Calculated properties

With PBEsol, we obtain for In4Ga2B2As7N (Cm) (middle pair) (remark: doubtful: the reference from which the result counts may be unsound) a binding energy E_b of the defect pair (negative for attraction) of -1.152 eV. With HSEsol, we obtain for Zn25Cd2 (#1) (middle dopant pair) (remark: doubtful: it includes the strain energy of another functional's geometry) a binding energy E_b of the defect pair (negative for attraction) of 0.021 eV. Calculations on La3Y6In9Bi2Te16 (#1) (dopants on nearby sites) with r²SCAN+SOC (remark: doubtful: it includes the strain energy of another functional's geometry) yield a binding energy E_b of the defect pair (negative for attraction) of 0.097 eV. Calculations on Ga9Al16Pb2P18As9 (#44) (middle dopant pair) with r2SCAN (remark: doubtful: the cell, or its vacuum, may be too small for this result) yield a binding energy E_b of the defect pair (negative for attraction) of -0.143 eV. Calculations on Mg2Ag2Ga2Se5I (#1) (dopants on nearby sites) with HSE06 (remark: doubtful: it includes the strain energy of another functional's geometry) yield a binding energy E_b of the defect pair (negative for attraction) of -1.097 eV. Calculations on AlSn5Ge8Te14 (#8) (well-separated dopants) with BEEF-vdW (remark: doubtful: it includes the strain energy of another functional's geometry) yield a binding energy E_b of the defect pair (negative for attraction) of -0.104 eV. With r²SCAN+SOC, we obtain for Ti13Mo13Si2C24 (#1) (middle dopant pair) (remark: doubtful: it includes the strain energy of another functional's geometry) a binding energy E_b of the defect pair (negative for attraction) of -0.489 eV. Calculations on Ga6Al2P2SiSb5 (P1) (close pair) with r2SCAN (remark: doubtful: the reference from which the result counts may be unsound) yield a binding energy E_b of the defect pair (negative for attraction) of 0.185 eV. With HSE06, we obtain for Sc3Ru3ZnGa8 (#221) (well-separated dopants) (remark: doubtful: it includes the strain energy of another functional's geometry) a binding energy E_b of the defect pair (negative for attraction) of 0.254 eV. Calculations on Mg19Sn2In3 (#1) (dopants on nearby sites) with TM (remark: doubtful: it includes the strain energy of another functional's geometry) yield a binding energy E_b of the defect pair (negative for attraction) of 0.113 eV. Calculations on In8PCAs6 (#38) (middle dopant pair) with HSE06 (remark: doubtful: it includes the strain energy of another functional's geometry) yield a binding energy E_b of the defect pair (negative for attraction) of -0.157 eV. Calculations on Pt7SbS8 (#1) (well-separated dopants) with LDA (remark: doubtful: it includes the strain energy of another functional's geometry) yield a binding energy E_b of the defect pair (negative for attraction) of 0.534 eV. Calculations on MnMo5Ru2C4N4 (#8) (middle dopant pair) with PBEsol (remark: doubtful: the cells may differ in a second way, such as a distortion that only some of them made, so their differences needn't come from the stated change) yield a binding energy E_b of the defect pair (negative for attraction) of -0.238 eV. Calculations on Ga6Al9As2P10Sb3 (C2) (close pair) with r²SCAN50 (remark: doubtful: it includes the strain energy of another functional's geometry) yield a binding energy E_b of the defect pair (negative for attraction) of 0.044 eV. Calculations on Ir4NbSn7 (#71) (dopants on nearby sites) with MACE-MPA-0 (machine-learned potential) yield a binding energy E_b of the defect pair (negative for attraction) of 0.053 eV. With HSE06, we obtain for Pd8ON15 (#1) (middle dopant pair) (remark: doubtful: it includes the strain energy of another functional's geometry) a binding energy E_b of the defect pair (negative for attraction) of -0.233 eV.